Simulation summary

Compound & System & Method & Remark & log10 of the site-normalised net rate (s⁻¹) at 150 °C, parallel reactions not considered & log10 of the site-normalised net rate (s⁻¹) at 250 °C, parallel reactions not considered & log10 of the site-normalised net rate (s⁻¹) at 350 °C, parallel reactions not considered \\
\hline
HfO₂ (amorphous, 6.7 surface F per nm²) & reaction Ru(EtCp)2 → Ru(EtCp)* + EtCp* (Ru(EtCp)2 = bis(ethylcyclopentadienyl)ruthenium) at a full inhibitor layer of aniline (bound by aniline → aniline*; 3.3 per nm²), 10 Pa gas pressure, 1.19 nm² cell & transition-state theory on HSE06-D3(BJ)//r²SCAN+rVV10 & not checked against measurements; from a constrained structure, not a true saddle; one patch of a glass that a learned potential made; the final products' energy is unknown; the slab has a lower form; with estimated vibrations & -50.0 & -40.7 & -34.3 \\